Simulation summary

| Crystal | Symmetry | observed | Functional | Result |
|---|---|---|---|---|
| CsCdBr2F | P4/mmm | - | r2SCAN+rVV10 shifted to the HSE06 gap | RI (long-wavelength limit) 1.83; high-frequency dielectric constant 3.33; refractive index at a wavelength of 589 nm 1.87; Δn (long-wavelength limit) 0.123; Δn at 589 nm 0.144; V-number 26 |
| Li3AlF6 | C2/c | Li3AlF6 (Pna21): refractive index 1.3714 | r2SCAN shifted to the HSE06 gap | RI (long-wavelength limit) 1.36; high-frequency dielectric constant 1.86; refractive index at a wavelength of 589 nm 1.37; Δn (long-wavelength limit) 0.003; Δn at 589 nm 0.003; V-number 140 |
| Sr2GeSe2S2 | No. 40 | - | r2SCAN+rVV10 shifted to the HSE06 gap | RI (long-wavelength limit) 2.29; high-frequency dielectric constant 5.25; refractive index at a wavelength of 589 nm 2.40; Δn (long-wavelength limit) 0.094; Δn at 589 nm 0.115; V-number 15 |
| ordered Rb2Se0.5S0.5 | No. 123 | - | r2SCAN+rVV10 shifted to the HSE06 gap | RI (long-wavelength limit) 1.80; high-frequency dielectric constant 3.24; refractive index at a wavelength of 589 nm 1.88; Δn (long-wavelength limit) 0.001; Δn at 589 nm 0.002; V-number 12 |
| KIBr | No. 139 | - | r2SCAN+rVV10 shifted to the HSE06 gap | RI (long-wavelength limit) 2.06; high-frequency dielectric constant 4.24; refractive index at a wavelength of 589 nm 2.29; Δn (long-wavelength limit) 1.011; Δn at 589 nm 1.456; E_onset (direct absorption, α = 1/μm) 3.03 eV |
| strontium copper tungstate | No. 12 | - | r2SCAN shifted to the HSE06 gap | RI (long-wavelength limit) 2.08; high-frequency dielectric constant 4.33; refractive index at a wavelength of 589 nm 2.14; Δn (long-wavelength limit) 0.135; Δn at 589 nm 0.165; V-number 26 |
| C22H28Cd2Cl2N4O6 | No. 2 | - | r2SCAN+rVV10 shifted to the HSE06 gap | RI (long-wavelength limit) 1.69; high-frequency dielectric constant 2.84; refractive index at a wavelength of 589 nm 1.72; Δn (long-wavelength limit) 0.278; Δn at 589 nm 0.319; V-number 26 |
| HgReO4Cl | C2/m | - | r2SCAN+rVV10 shifted to the HSE06 gap | RI (long-wavelength limit) 1.96; high-frequency dielectric constant 3.86; refractive index at a wavelength of 589 nm 2.02; Δn (long-wavelength limit) 0.140; Δn at 589 nm 0.155; V-number 26 |
| La2MgMoO6 | P-1 | - | r2SCAN+U shifted to the HSE06 gap | RI (long-wavelength limit) 2.20; high-frequency dielectric constant 4.85; refractive index at a wavelength of 589 nm 2.28; Δn (long-wavelength limit) 0.089; Δn at 589 nm 0.109; E_onset (direct absorption, α = 1/μm) 2.15 eV |
| C9H12ClN | No. 2 | - | r2SCAN+rVV10 shifted to the HSE06 gap | RI (long-wavelength limit) 1.72; high-frequency dielectric constant 2.95; refractive index at a wavelength of 589 nm 1.76; Δn (long-wavelength limit) 0.288; Δn at 589 nm 0.321; V-number 26 |
| NaYTe2 | No. 166 | - | r2SCAN+rVV10 shifted to the HSE06 gap | RI (long-wavelength limit) 2.57; high-frequency dielectric constant 6.59; refractive index at a wavelength of 589 nm 2.85; Δn (long-wavelength limit) 0.152; Δn at 589 nm 0.258; E_onset (direct absorption, α = 1/μm) 2.97 eV |
| elemental silicon | No. 12 | Si (Fd-3m): refractive index 3.49 (at 1350 nm), electronic permittivity 11.9 (optical frequency) | r2SCAN shifted to the HSE06 gap | RI (long-wavelength limit) 3.33; high-frequency dielectric constant 11.1; refractive index at a wavelength of 589 nm 3.87; Δn (long-wavelength limit) 0.322; Δn at 589 nm 0.560; E_onset (direct absorption, α = 1/μm) 2.00 eV |
| RbCuHfSe2S | Cmcm | - | r2SCAN shifted to the HSE06 gap | RI (long-wavelength limit) 2.67; high-frequency dielectric constant 7.12; refractive index at a wavelength of 589 nm 2.97; Δn (long-wavelength limit) 0.430; Δn at 589 nm 0.511; E_onset (direct absorption, α = 1/μm) 1.40 eV |
| Rb2MnPdBr6 | Fm-3m | - | r2SCAN+U+rVV10 shifted to the HSE06 gap | RI (long-wavelength limit) 2.28; high-frequency dielectric constant 5.22; refractive index at a wavelength of 589 nm 3.79; E_onset (direct absorption, α = 1/μm) 1.90 eV; calculated optical absorption onset relative to Eg 0.88 eV; E_onset (direct absorption, α = 10/μm) 2.07 eV |
| platinic iodide | No. 61 | - | r2SCAN+rVV10 shifted to the HSE06 gap | RI (long-wavelength limit) 3.35; high-frequency dielectric constant 11.2; refractive index at a wavelength of 589 nm 4.69; Δn (long-wavelength limit) 0.144; Δn at 589 nm 0.564; E_onset (direct absorption, α = 1/μm) 1.47 eV |
| Na2ZnSi2O6 | No. 43 | - | r2SCAN shifted to the HSE06 gap | RI (long-wavelength limit) 1.56; high-frequency dielectric constant 2.42; refractive index at a wavelength of 589 nm 1.57; Δn (long-wavelength limit) 0.002; Δn at 589 nm 0.002; V-number 65 |
| CsRbF3 | No. 8 | - | r2SCAN shifted to the HSE06 gap | RI (long-wavelength limit) 1.53; high-frequency dielectric constant 2.35; refractive index at a wavelength of 589 nm 1.57; Δn (long-wavelength limit) 0.261; Δn at 589 nm 0.335; V-number 15 |
| AlTi2VO6 | No. 1 | - | r2SCAN+U shifted to the HSE06 gap | RI (long-wavelength limit) 2.53; high-frequency dielectric constant 6.42; refractive index at a wavelength of 589 nm 3.22; Δn (long-wavelength limit) 0.189; Δn at 589 nm 1.671; E_onset (direct absorption, α = 1/μm) 1.67 eV |
| Rb2NbF7 | No. 15 | - | r2SCAN shifted to the HSE06 gap | RI (long-wavelength limit) 1.50; high-frequency dielectric constant 2.26; refractive index at a wavelength of 589 nm 1.52; Δn (long-wavelength limit) 0.028; Δn at 589 nm 0.029; V-number 67 |
| C6H4Cl2N2NiS | No. 51 | - | r2SCAN+rVV10 shifted to the HSE06 gap | RI (long-wavelength limit) 2.01; high-frequency dielectric constant 4.05; refractive index at a wavelength of 589 nm 2.12; Δn (long-wavelength limit) 0.487; Δn at 589 nm 0.599; E_onset (direct absorption, α = 1/μm) 3.03 eV |
| CsGdHgS3 | No. 63 | - | r2SCAN+rVV10 shifted to the HSE06 gap | RI (long-wavelength limit) 2.29; high-frequency dielectric constant 5.24; refractive index at a wavelength of 589 nm 2.42; Δn (long-wavelength limit) 0.185; Δn at 589 nm 0.228; V-number 13 |
| CaHf4(PO4)6 | No. 148 | - | r2SCAN shifted to the HSE06 gap | RI (long-wavelength limit) 1.64; high-frequency dielectric constant 2.69; refractive index at a wavelength of 589 nm 1.65; Δn (long-wavelength limit) 0.009; Δn at 589 nm 0.009; V-number 60 |
| Sr2RhSbO6 | No. 14 | - | r2SCAN shifted to the HSE06 gap | RI (long-wavelength limit) 2.30; high-frequency dielectric constant 5.28; refractive index at a wavelength of 589 nm 2.58; Δn (long-wavelength limit) 0.029; Δn at 589 nm 0.045; E_onset (direct absorption, α = 1/μm) 2.28 eV |
| RbGaSi3O8 | No. 2 | - | r2SCAN shifted to the HSE06 gap | RI (long-wavelength limit) 1.53; high-frequency dielectric constant 2.35; refractive index at a wavelength of 589 nm 1.54; Δn (long-wavelength limit) 0.005; Δn at 589 nm 0.005; V-number 78 |